With r2SCAN+rVV10, we obtain for LaCoIn2Te in P4/mmm a mean Bader effective charge Q_B of La of 1.36 e, a mean Bader effective charge Q_B of Co of -0.81 e, a mean Bader effective charge Q_B of In of 0.26 e and a mean Bader effective charge Q_B of Te of -1.08 e. Calculations on Cu3P2Se8 in P-3m1 with r2SCAN+rVV10 yield a V_zz(Cu) of -5.37 ×10²¹ V/m², an EFG asymmetry parameter η at the Cu site of 0.34, a size of the Cu NMR quadrupolar coupling C_Q of 28.6 MHz, a max. NQR freq. (Cu) of 14.6 MHz, a V_zz(P) of -1.68 ×10²¹ V/m² and an EFG asymmetry parameter η at the P site of 0.04.